First-principles data

At the r2SCAN+rVV10 level, t-HfO2:Ca (P42/nmc) with 3.12% Ca on the cation sublattice and 1.56% charge-compensating V_O on the O sublattice (clamped to the polar phase's (111) plane at -1% biaxial strain, in its own lowest orientation, one quasi-random Hf31CaO63 cell) (remark: not checked against measurements; the tetragonal cell is distorted, and is tetragonal only on average) shows an orientationally averaged ε_∞ of 4.69.
According to r2SCAN+rVV10, polar orthorhombic HfO2 (space group 29) with cation-site Al at 18.8% and compensating O vacancies on 4.69% of the O sublattice (stress-free, one quasi-random Hf26Al6O61 cell) (remark: not checked against measurements; the polar phase is strongly distorted) has an orientationally averaged ε_∞ of 4.42.
According to DFT (r2SCAN), polar orthorhombic (Pca21) HfO2 with Gd on 3.12% of the cation sites and Nb on 3.12% of the cation sites (stress-free, one quasi-random Hf30GdNbO64 cell) (remark: not checked against measurements) has an orientationally averaged ε_∞ of 4.76.
According to r2SCAN+rVV10, monoclinic (P21/c) ZrO2 with S on 3.12% of the anion sites (stress-free, Zr32O62S2 cell) (remark: not checked against measurements) has an orientationally averaged ε_∞ of 5.16.
At the DFT (PBEsol) level, t-HfO2:Er (P42/nmc) with 12.5% Er on the cation sublattice and 3.12% charge-compensating V_O on the O sublattice (stress-free, one quasi-random Hf28Er4O62 cell) (remark: not checked against measurements; the tetragonal cell is distorted, and is tetragonal only on average) shows an orientationally averaged ε_∞ of 5.04.
According to hybrid DFT (HSE06), tetragonal (P42/nmc) ZrO2 with Ce on 12.5% of the cation sites, the dopants occupying adjacent cation planes in turn, normal to the b axis of the polar phase (stress-free, Zr28Ce4O64 cell) (remark: not checked against measurements) has an orientationally averaged ε_∞ of 4.86.
According to r2SCAN+rVV10, N-substituted t-phase Hf0.5Zr0.5O2 (space group P42/nmc), 6.25% of anion sites N, 3.12% of O sites vacant for charge compensation (stress-free, one quasi-random Hf16Zr16O58N4 cell) (remark: not checked against measurements; the tetragonal cell is distorted, and is tetragonal only on average; the cell is held, and may deform if free) has an orientationally averaged ε_∞ of 5.13.
At the DFT-LDA level, monoclinic ZrO2 (space group P21/c) with germanium at a cation fraction of 12.5% filling one adjacent cation plane after another, the planes being normal to the polar phase's a axis (stress-free, Zr28Ge4O64 cell) (remark: not checked against measurements) shows an orientationally averaged ε_∞ of 5.26.
According to DFT-LDA, monoclinic (P21/c) ZrO2 with Y on 3.12% of the cation sites, Sc on 3.12% of the cation sites and compensating vacancies on 1.56% of the O sites (stress-free, one quasi-random Zr30YScO63 cell) (remark: not checked against measurements) has an orientationally averaged ε_∞ of 5.22.
At the DFT (PBEsol) level, t-HfO2:Mg (P42/nmc) with 6.25% Mg on the cation sublattice and 3.12% charge-compensating V_O on the O sublattice (clamped to the polar phase's (001) plane at 0% biaxial strain, in its own lowest orientation, one quasi-random Hf30Mg2O62 cell) (remark: not checked against measurements; the tetragonal cell is distorted, and is tetragonal only on average) shows an orientationally averaged ε_∞ of 4.98.
According to DFT-LDA, t-Hf0.5Zr0.5O2:Al (P42/nmc) with 6.25% Al on the cation sublattice and 1.56% charge-compensating V_O on the O sublattice (clamped to the polar phase's (111) plane at +2% biaxial strain, in its own lowest orientation, one quasi-random Hf15Zr15Al2O63 cell) (remark: not checked against measurements; the tetragonal cell is distorted, and is tetragonal only on average) has an orientationally averaged ε_∞ of 5.19.
According to DFT (PBEsol), Hf0.5Zr0.5O2 in the polar orthorhombic Pca2_1 structure with Al replacing 12.5% and Ce replacing 6.25% of the cations, charge-balanced by vacancies on 3.12% of the O sites (stress-free, one quasi-random Hf13Zr13Al4Ce2O62 cell) (remark: not checked against measurements) has an orientationally averaged ε_∞ of 5.28.
At the DFT (PBEsol) level, La-Nb co-doped m-HfO2 (P21/c), 3.12 cat% La and 3.12 cat% Nb (stress-free, one quasi-random Hf30LaNbO64 cell) (remark: not checked against measurements) shows an orientationally averaged ε_∞ of 5.03.
According to DFT-LDA, La-doped t-ZrO2 (P42/nmc, 12.5% cation substitution, 3.12% of O sites vacant for charge compensation, dopants filling successive cation planes normal to the polar-phase c axis) (stress-free, Zr28La4O62 cell) (remark: not checked against measurements; the tetragonal cell is distorted, and is tetragonal only on average) has an orientationally averaged ε_∞ of 5.43.
At the DFT (r2SCAN) level, polar orthorhombic HfO2 (space group 29) with cation-site Lu at 12.5% and compensating O vacancies on 3.12% of the O sublattice (stress-free, one quasi-random Hf28Lu4O62 cell) (remark: not checked against measurements) shows an orientationally averaged ε_∞ of 4.57.
At the DFT (PBEsol) level, tetragonal (P42/nmc) ZrO2 with uncompensated vacancies on 1.56% of the O sites (clamped to the polar phase's (111) plane at +2% biaxial strain, in its own lowest orientation, Zr32O63 cell) (remark: not checked against measurements) shows an orientationally averaged ε_∞ of 5.76.
At the DFT-LDA level, polar o-HfO2 co-doped on the cation sublattice with La (6.25%) and Ta (6.25%) (stress-free, one quasi-random Hf28La2Ta2O64 cell) (remark: not checked against measurements) shows an orientationally averaged ε_∞ of 5.23.
At the DFT (PBEsol) level, cerium-doped tetragonal-phase Hf0.5Zr0.5O2 (P42/nmc), doping level 12.5% of cation sites (clamped to the polar phase's (001) plane at 0% biaxial strain, in its own lowest orientation, one quasi-random Hf14Zr14Ce4O64 cell) (remark: not checked against measurements) shows an orientationally averaged ε_∞ of 5.70.
At the DFT (PBEsol) level, polar orthorhombic (Pca21) HfO2 with Y on 6.25% of the cation sites, Ti on 3.12% of the cation sites and compensating vacancies on 1.56% of the O sites (stress-free, one quasi-random Hf29Y2TiO63 cell) (remark: not checked against measurements) shows an orientationally averaged ε_∞ of 5.12.
According to DFT-LDA, tetragonal (P42/nmc) Hf0.5Zr0.5O2 (clamped to the polar phase's (011) plane at +1% biaxial strain, in its own lowest orientation, one quasi-random Hf16Zr16O64 cell) (remark: not checked against measurements) has an orientationally averaged ε_∞ of 5.35.
According to DFT (PBEsol), t-HfO2:Sr (P42/nmc) with 6.25% Sr on the cation sublattice and 3.12% charge-compensating V_O on the O sublattice (clamped to the polar phase's (111) plane at -2% biaxial strain, in its own lowest orientation, one quasi-random Hf30Sr2O62 cell) (remark: not checked against measurements; the tetragonal cell is distorted, and is tetragonal only on average) has an orientationally averaged ε_∞ of 5.01.
At the DFT (r2SCAN) level, polar orthorhombic HfO2 (space group 29) with cation-site Be at 9.38% and compensating O vacancies on 4.69% of the O sublattice (stress-free, one quasi-random Hf29Be3O61 cell) (remark: not checked against measurements; the polar phase is strongly distorted; a more distorted form of the stress-free polar phase is lower) shows an orientationally averaged ε_∞ of 4.49.
According to DFT-LDA, t-ZrO2:In (P42/nmc) with 6.25% In on the cation sublattice and 1.56% charge-compensating V_O on the O sublattice (clamped to the polar phase's (001) plane at -2% biaxial strain, in its own lowest orientation, one quasi-random Zr30In2O63 cell) (remark: not checked against measurements) has an orientationally averaged ε_∞ of 5.55.
At the DFT (r2SCAN) level, monoclinic (P21/c) HfO2 with La on 6.25% of the cation sites, Si on 3.12% of the cation sites and compensating vacancies on 1.56% of the O sites (stress-free, one quasi-random Hf29La2SiO63 cell) (remark: not checked against measurements) shows an orientationally averaged ε_∞ of 4.44.
At the r2SCAN+rVV10 level, t-Hf0.5Zr0.5O2:Mg (P42/nmc) with 3.12% Mg on the cation sublattice and 1.56% charge-compensating V_O on the O sublattice (stress-free, one quasi-random Zr16Hf15MgO63 cell) (remark: not checked against measurements; the cell is held, and may deform if free) shows an orientationally averaged ε_∞ of 4.87.
At the DFT (PBEsol) level, P21/c ZrO2 with 9.38% of the cations replaced by Ba, charge-balanced by O vacancies at 4.69% site concentration (stress-free, one quasi-random Zr29Ba3O61 cell) (remark: not checked against measurements) shows an orientationally averaged ε_∞ of 5.18.
According to DFT (PBEsol), polar orthorhombic (Pca21) HfO2 with B on 6.25% of the cation sites and compensating vacancies on 1.56% of the O sites (stress-free, one quasi-random Hf30B2O63 cell) (remark: not checked against measurements) has an orientationally averaged ε_∞ of 4.96.
At the r2SCAN+rVV10 level, t-HfO2:Al (P42/nmc) with 12.5% Al on the cation sublattice and 3.12% charge-compensating V_O on the O sublattice (clamped to the polar phase's (111) plane at -2% biaxial strain, in its own lowest orientation, one quasi-random Hf28Al4O62 cell) (remark: not checked against measurements; the tetragonal cell is distorted, and is tetragonal only on average) shows an orientationally averaged ε_∞ of 4.48.
At the hybrid DFT (HSE06) level, monoclinic (P21/c) Hf0.5Zr0.5O2 with In on 12.5% of the cation sites and compensating vacancies on 3.12% of the O sites (stress-free, one quasi-random Hf14Zr14In4O62 cell) (remark: not checked against measurements) shows an orientationally averaged ε_∞ of 4.29.
According to DFT (PBEsol), tetragonal ZrO2 (P42/nmc) with cation sites 3.12% occupied by Sn and O sites 3.12% vacant, uncompensated (stress-free, one quasi-random Zr31SnO62 cell) (remark: not checked against measurements) has an orientationally averaged ε_∞ of 5.96.
At the DFT (r2SCAN) level, Ga-Ta co-doped m-ZrO2 (P21/c), 12.5 cat% Ga and 12.5 cat% Ta (stress-free, one quasi-random Zr24Ga4Ta4O64 cell) (remark: not checked against measurements) shows an orientationally averaged ε_∞ of 4.87.
At the DFT (r2SCAN) level, Al,Ti-codoped m-HfO2 (P21/c), 6.25% Al and 3.12% Ti per cation site, compensating V_O on 1.56% of O sites (stress-free, one quasi-random Hf29Al2TiO63 cell) (remark: not checked against measurements) shows an orientationally averaged ε_∞ of 4.49.